Task: estimate the optPBE-vdW result for a Ni atom occupying a Cu lattice site (Ni<sub>Cu</sub>) in Rh<sub>3</sub>CuAl<sub>4</sub> intermetallic (Pmmm) (substitution level 1/4).
Answer: DOS within ~0.4 eV of E<sub>F</sub> 0.386 states/eV per atom

Q: What does DFT (PBEsol) give for an In atom occupying a Si lattice site (In<sub>Si</sub>) (site 2 of 3) in lanthanum titanium iridium silicide La<sub>2</sub>TiIr<sub>3</sub>Si<sub>4</sub> (C222) (substitution level 1/12)?
A: The DOS within ~0.4 eV of E<sub>F</sub> is 0.653 states/eV per atom.

Q: What does r2SCAN meta-GGA give for a C atom occupying a N lattice site (C<sub>N</sub>) in barium cobalt nitride BaCo<sub>2</sub>N<sub>2</sub> (I4/mcm) (substitution level 1/12)?
A: The DOS within ~0.4 eV of E<sub>F</sub> is 0.333 states/eV per atom.

Task: estimate the HSE06 hybrid DFT result for a Cu atom occupying a Pd lattice site (Cu<sub>Pd</sub>) (4-fold site) in strontium palladium zinc silicide Sr<sub>2</sub>Pd<sub>3</sub>ZnSi<sub>4</sub> (C222) (substitution level 1/9).
Answer: DOS within ~0.4 eV of E<sub>F</sub> 0.322 states/eV per atom

Q: What does r2SCAN+rVV10 give for a neutral Cu antisite on the Ni site (Cu<sub>Ni</sub>) (site 2 of 2) in PtNi<sub>2</sub>CuAl<sub>4</sub> intermetallic (Pmmm) (32-atom supercell)?
A: The DOS within ~0.4 eV of E<sub>F</sub> is 0.288 states/eV per atom.

Q: What does r2SCAN+SOC give for an In atom occupying a Mg lattice site (In<sub>Mg</sub>) in MgMoPt<sub>6</sub> intermetallic (P4/mmm) (substitution level 1/4)?
A: The DOS within ~0.4 eV of E<sub>F</sub> is 0.654 states/eV per atom.

Task: estimate the HISS result for a neutral C vacancy (Vac<sub>C</sub>) (next to 2 Nb, 3 Ta and 1 V) in tantalum niobium vanadium carbide Ta<sub>3</sub>NbV<sub>2</sub>C<sub>3</sub> (Cm) (27-atom supercell).
Answer: DOS within ~0.4 eV of E<sub>F</sub> 0.298 states/eV per atom

Q: What does HSE06 hybrid DFT give for Ga substituting for Si (next to 3 C) in Ge2SiC (Pm) (1 in 6)?
A: The DOS within ~0.4 eV of E<sub>F</sub> is 0.058 states/eV per atom.

Q: What does HSE06 hybrid DFT give for a P atom occupying a S lattice site (P<sub>S</sub>) (site 2 of 2) in barium lanthanum manganese sulfide BaLaMn<sub>2</sub>S<sub>5</sub> (P4/mmm) (substitution level 1/20) (remark: not the ground state)?
A: The DOS within ~0.4 eV of E<sub>F</sub> is 0.133 states/eV per atom, the spin polarization around the Fermi energy is 94.16 %, the net spin magnetization integrated over the cell is 35 μ_B and the highest spin magnetic moment among all atomic sites is 4.247 μ_B.

As measured, FePd3 (Pm-3m) has an ordered moment of 3.1 μB (Cu3Au type, for Fe, atomically ordered, neutron diffraction).
Q: What does LDA (VWN) give for L12 FePd<sub>3</sub> (Pm-3m)?
A: The DOS within ~0.4 eV of E<sub>F</sub> is 1.116 states/eV per atom, the spin polarization around the Fermi energy is -51.13 % and the highest spin magnetic moment among all atomic sites is 3.260 μ_B.

Task: estimate the DFT (PBEsol) result for a Hf atom occupying a Zr lattice site (Hf<sub>Zr</sub>) in YZr<sub>2</sub>Pt<sub>9</sub> intermetallic (P4/mmm) (substitution level 1/4).
Answer: DOS within ~0.4 eV of E<sub>F</sub> 0.356 states/eV per atom

Task: estimate the r2SCAN meta-GGA result for a neutral Zr vacancy (V<sub>Zr</sub>) in ZrPdNiSn intermetallic (F-43m) (32-atom supercell).
Answer: DOS within ~0.4 eV of E<sub>F</sub> 0.513 states/eV per atom

Task: estimate the mBEEF result for an Al atom occupying an In lattice site (Al<sub>In</sub>) in Y<sub>6</sub>PtIn<sub>2</sub> intermetallic (P-62m) (substitution level 1/6).
Answer: DOS within ~0.4 eV of E<sub>F</sub> 1.271 states/eV per atom

Task: estimate the r2SCAN+rVV10 result for a Co atom occupying a Fe lattice site (Co<sub>Fe</sub>) in V<sub>6</sub>FeIr intermetallic (Pm-3) (substitution level 1/4).
Answer: DOS within ~0.4 eV of E<sub>F</sub> 0.717 states/eV per atom

Task: estimate the DFT-LDA result for an Y atom occupying a Ba lattice site (Y<sub>Ba</sub>) (site 1 of 2) in 6H-barium ruthenium trioxide (P6<sub>3</sub>/mmc) (substitution level 1/6).
Answer: DOS within ~0.4 eV of E<sub>F</sub> 0.636 states/eV per atom

Task: estimate the DFT (PBEsol) result for a neutral La antisite on the Cu site (La<sub>Cu</sub>) in La<sub>4</sub>CuZn intermetallic (P4/mmm) (24-atom supercell).
Answer: DOS within ~0.4 eV of E<sub>F</sub> 1.105 states/eV per atom